crystal  system  method  remark  switching barrier [meV per 8-atom cell]
an NbOI2-type monolayer of TiOBr2  uniform polarization reversal at fixed lattice  LDA  not checked against measurements  33.26